HSE run on Pca2_1 Hf0.5Zr0.5O2:(La,Ti) with 12.5% La and 6.25% Ti on the cation sublattice and 3.12% charge-compensating V_O on the O sublattice, stress-free, one quasi-random Hf13Zr13La4Ti2O62 cell (remark: not checked against measurements) finished: a-axis lattice constant = 5.291 Å, b = 5.131 Å, lattice parameter c = 5.154 Å